Computed values

Li$_{2}$CdSiTe$_{4}$ (I-42m) | r2SCAN | net magnetic moment μ: 0.00 μ_B/atom
Ag$_{2}$HgSiSe$_{4}$ (Pmn2$_{1}$) | HSE06 | net magnetic moment μ: 0.00 μ_B/atom
tetragonal Co2Ge2Nd (I4/mmm, No. 139) | r2SCAN+rVV10 | bulk modulus B: 118 GPa
TiW$_{4}$ (R-3m) | r2SCAN | density ρ: 16.44 g/cc | energy above the lowest-energy combination of other phases: -11 meV/atom | cohesive energy: 7.40 eV/atom | DOS(E$_{F}$): 0.41 per eV per atom
FeCo$_{7}$ (Fm-3m) | PBEsol | average phonon-limited current spin polarization: 93 % | phonon-limited current spin polarization P, maximized over direction: 93 % | magnitude of the average transport spin polarization (electron–phonon scattering only): 93 % | ρ$_{el}$-ph (T = 300 K, lowest-resistivity direction): 2.46 μΩ-cm
Ac$_{3}$Pt$_{7}$Cu$_{2}$ (R-3m) | r2SCAN | density ρ: 15.43 g/cc | energy above the lowest-energy combination of other phases: 24 meV/atom | cohesive energy: 5.76 eV/atom | DOS(E$_{F}$): 0.47 per eV per atom
BeCN$_{2}$ (I-4m2) | r2SCAN | E$_{form}$: -0.54 eV/atom
Sn$_{2}$Te$_{3}$ (P4/nmm) | r2SCAN+rVV10 | net magnetic moment μ: 0.00 μ_B/atom